DFT results

Task: estimate the BEEF-vdW on rev-vdW-DF2 geometries result for an ordered monolayer of the thiol C11H24OS (R-SH → RS* + ½ H2, R = 11-hydroxyundecyl) on bare Cu(100) (3.94 molecules per nm², 1 per cell) (remark: not checked against measurements).
Answer: work function of the uncoated surface 4.77 eV